Calculated properties

orthorhombic Sr₂BiF₈ (No. 71)
functional: DFT (r2SCAN)
electron occupation of the 6s subshell per bismuth atom: 1.5
bismuth 6s band centre (filled states only, Fermi level at zero): -8.26 eV
electron occupation of the 6p subshell per bismuth atom: 0.9
bismuth 6p band centre (filled states only, Fermi level at zero): -5.08 eV
electron occupation of the 2p subshell per fluorine atom: 5.7
fluorine 2p band centre (filled states only, Fermi level at zero): -2.87 eV

monoclinic Ba₂InSn₂ (No. 12)
functional: DFT (r2SCAN)
electron occupation of the 5p subshell per barium atom: 6.0
barium 5p band centre (filled states only, Fermi level at zero): -14.22 eV
electron occupation of the 5s subshell per indium atom: 1.3
indium 5s band centre (filled states only, Fermi level at zero): -5.82 eV
electron occupation of the 5p subshell per indium atom: 2.3
indium 5p band centre (filled states only, Fermi level at zero): -3.06 eV

tetragonal ZrPd₃In₂ (No. 123)
functional: DFT (r2SCAN)
electron occupation of the 4d subshell per zirconium atom: 2.8
zirconium 4d band centre (filled states only, Fermi level at zero): -2.89 eV
electron occupation of the 4d subshell per palladium atom: 9.3
palladium 4d band centre (filled states only, Fermi level at zero): -3.49 eV
electron occupation of the 5s subshell per indium atom: 1.1
indium 5s band centre (filled states only, Fermi level at zero): -6.28 eV

trigonal Ta₃CrAl₂C₂ (No. 156)
functional: DFT (r2SCAN)
electron occupation of the 2p subshell per carbon atom: 3.3
carbon 2p band centre (filled states only, Fermi level at zero): -5.01 eV

tetragonal CaRuIrAs₂ (No. 119)
functional: DFT (r2SCAN)
electron occupation of the 4p subshell per arsenic atom: 3.7
arsenic 4p band centre (filled states only, Fermi level at zero): -4.88 eV

IrAg2Ga8 (C2/m)
functional: DFT (r2SCAN)
electron occupation of the 5d subshell per iridium atom: 8.1
iridium 5d band centre (filled states only, Fermi level at zero): -3.41 eV
electron occupation of the 4d subshell per silver atom: 9.7
silver 4d band centre (filled states only, Fermi level at zero): -5.54 eV
electron occupation of the 4s subshell per gallium atom: 1.1
gallium 4s band centre (filled states only, Fermi level at zero): -6.45 eV

Ba6RhCuAu2 (R3)
functional: DFT (r2SCAN)
electron occupation of the 5d subshell per gold atom: 9.9
gold 5d band centre (filled states only, Fermi level at zero): -4.73 eV

orthorhombic Hf₆Co₅ (No. 71)
functional: DFT (r2SCAN)
electron occupation of the 5d subshell per hafnium atom: 3.1
hafnium 5d band centre (filled states only, Fermi level at zero): -2.46 eV
electron occupation of the 3d subshell per cobalt atom: 7.8
cobalt 3d band centre (filled states only, Fermi level at zero): -2.42 eV

CH6MnN10 (P21/c)
functional: r2SCAN+rVV10
electron occupation of the 3d subshell per manganese atom: 5.2
normalized first moment of the occupied Mn 3d projected density of states about the VBM: -2.07 eV
electron occupation of the 2p subshell per carbon atom: 3.1
normalized first moment of the occupied C 2p projected density of states about the VBM: -6.08 eV
electron occupation of the 2p subshell per nitrogen atom: 3.3
normalized first moment of the occupied N 2p projected density of states about the VBM: -5.84 eV

monoclinic Ca₆Se₅S (No. 12)
functional: r2SCAN+rVV10
electron occupation of the 4p subshell per selenium atom: 5.4
normalized first moment of the occupied Se 4p projected density of states about the VBM: -1.51 eV
electron occupation of the 3p subshell per sulfur atom: 5.4
normalized first moment of the occupied S 3p projected density of states about the VBM: -1.77 eV

cubic Ra₂CmTaO₆ (No. 225)
functional: DFT (r2SCAN)
electron occupation of the 2p subshell per oxygen atom: 5.0
normalized first moment of the occupied O 2p projected density of states about the VBM: -2.83 eV

PdPtCu4 (Cmcm)
functional: DFT (r2SCAN)
electron occupation of the 4d subshell per palladium atom: 9.5
palladium 4d band centre (filled states only, Fermi level at zero): -2.80 eV
electron occupation of the 5d subshell per platinum atom: 9.3
platinum 5d band centre (filled states only, Fermi level at zero): -3.04 eV
electron occupation of the 3d subshell per copper atom: 9.8
copper 3d band centre (filled states only, Fermi level at zero): -2.43 eV